hybrid DFT (HSE06) run on HfO₂/SiO₂ dielectric stack on the (001) surface of Si₀.₇₅Ge₀.₂₅ constrained in plane to the Si lattice constant, O atom (bonded to 2 Si at 1.60 to 1.64 Å with an angle of 143°; 5.0 Å from the defect's centre; 1.1 Å into the amorphous SiO2 from the Si0.75Ge0.25/SiO2 interface at the channel's upper face) at a Si vacancy with added 3 H (charge -1; 3.2 Å into the Si0.75Ge0.25 from the Si0.75Ge0.25/SiO2 interface at the channel's upper face) in a stack (remark: one small model of the interface; the alloy is an ordered stand-in) finished: intrinsic-atomic-orbital (IAO) charge of O (ground state) = -0.91 e